Calculated properties

Within HSE06+D3(BJ)//r²SCAN+rVV10, cluster of 6 Sn atoms on Si(111) terminated by a single H on each top Si atom (lowest-lying isomer found, unreacted with the support) (remark: the same calculation in r2SCAN+rVV10 missed its lab check) is found to have a binding energy per atom relative to isolated adatoms (positive = bound) of 1.85 eV and a per-atom atomisation energy of the adsorbed cluster into gas-phase atoms, leaving the clean slab of 2.78 eV.

cyclo[C(CHCH2)CHCHCHCH]* on Rh(111) was studied in RPBE//rev-vdW-DF2 (remark: the same calculation in rev-vdW-DF2 missed its lab check), where its E_f (vs. CH4(g), H2(g)) equals 7.80 eV.

gaseous AgCl(N2) (name: chloro(dinitrogen)silver) was studied in ωB97M-V without VV10//ωB97X-D3(BJ), where its electric dipole moment equals 6.85 D.

Within harmonic transition-state theory on rev-vdW-DF2, the reaction AlH3* + CuI* → AlH3I* + Cu* on Cu(111) (remark: this method missed its lab check on barriers; close to its periodic image, so may depend on the cell's size; the barrier may be too low, as DFT didn't follow the whole path; a lower minimum lies just before the saddle; no saddle was found on the path) is found to have a log10 of the site-normalized forward rate constant in s⁻¹ at unit coverages, 200 °C of 10.0, a log10 of the site-normalized forward rate constant in s⁻¹ at unit coverages, 300 °C of 10.6 and a log10 of the site-normalized forward rate constant in s⁻¹ at unit coverages, 400 °C of 11.1.